amorphous 3:1:1 indium-gallium-zinc oxide, In atom (bonded to 6 O; 3.17 Å from the defect) at interstitial H (charge +1; as a hydroxyl; nearest metals Zn at 2.4 Å, Zn at 2.4 Å, In at 2.7 Å, In at 2.9 Å and Ga at 3.0 Å) by LAK on r²SCAN geometries (remark: such values missed their lab check, which had only other elements; a learned potential made the glass; the sign means little, as η is near 1) → quadrupole coupling C_Q of ¹¹⁵In -101 MHz
the reactant complex of the gas-phase abstraction RuH2(PF3)4 + H → RuH(PF3)4 + H2, doublet by r²SCAN-D4//ωB97X-D3(BJ) (remark: not checked against measurements) → enthalpy at 298 K relative to the separated reactants -0.8 kJ/mol